r2SCAN gives a CaAu4Si2(110) slab (Cmmm) (top layer a half layer of Ca, then Au) an out-of-plane displacement of outer calcium atoms (positive away from the slab centre) of -0.20 Å.

r2SCAN+U predicts that a perovskite potassium nickel trifluoride(110) slab (top layer a half layer of F, then KNiF) has an out-of-plane displacement of outer fluorine atoms (positive away from the slab centre) of -0.26 Å.

r2SCAN predicts that a CuAl2-type iron digermanide(100) slab (top layer Ge, then Fe) has a surface energy σ of 1.35 J/m2.

r2SCAN+rVV10 gives a BaAu2Sb2(100) slab (P21/m) (top layer Au, then BaAuSb) an out-of-plane displacement of outer gold atoms (positive away from the slab centre) of -0.36 Å.